First-principles data

Cs₂PuAs₂O₆ (#12)
functional: HSE06
calculated layer band gap: 2.77 eV

TaNiS5 (Cmcm)
functional: r²SCAN+rVV10
calculated layer band gap: 0.00 eV

stannic fluoride (#139)
functional: HSE06
calculated layer band gap: 6.58 eV

AgTaBr₆ (#12)
functional: HSE06
calculated layer band gap: 2.02 eV

disodium tetrahydrogen orthotellurate (#15)
functional: HSE06
calculated layer band gap: 4.77 eV

ordered LuSBr₀.₅Cl₀.₅ (#25)
functional: r²SCAN+rVV10
calculated layer band gap: 3.32 eV

lithium tellurite (#15)
functional: HSE06
calculated layer band gap: 5.27 eV

AlSe (R-3m)
functional: HSE06
calculated layer band gap: 2.83 eV

Pd₄Te₃Br₄ (#2)
functional: r²SCAN+rVV10
calculated layer band gap: 0.91 eV
calculated layer least direct gap: 1.08 eV
calculated layer band gap with spin-orbit coupling: 0.90 eV

CsNaO (#129)
functional: HSE06
remark: The free layer's ionisation energy lies outside the usual range, so it may be wrong
calculated layer band gap: 1.30 eV

beryllium imide (#129)
functional: HSE06
calculated layer band gap: 4.20 eV

PbSnIBr₃ (#63)
functional: HSE06
calculated layer band gap: 2.75 eV

ordered Ba₀.₂₅Ca₀.₇₅Br₂ (#166)
functional: HSE06
calculated layer band gap: 6.17 eV

HfTeS (#39)
functional: HSE06
calculated layer band gap: 0.47 eV

ordered RhSI₀.₅Br₀.₅ (#8)
functional: r²SCAN+rVV10
calculated layer band gap: 1.19 eV
calculated layer least direct gap: 1.26 eV

AuO (#12)
functional: HSE06
calculated layer band gap: 1.04 eV